DFT-HSE06 gives oxygen vacancy near the a-ZrO2/a-Al2O3 interface (4.1 Å into the amorphous Al2O3 from interface 1, at a site bonded to 3 Al) (remark: one site in one model; includes a wider rearrangement of the stack; not converged with the cell's size; this method missed its lab check) a defect level (+1/0) above EV of a-ZrO2 of 4.33 eV, a depth of the (+1/0) defect level below the conduction band edge of amorphous ZrO2 of 0.73 eV, a defect level (+1/0) above EV of a-Al2O3 of 4.24 eV and a depth of the (+1/0) defect level below the conduction band edge of amorphous Al2O3 of 1.20 eV.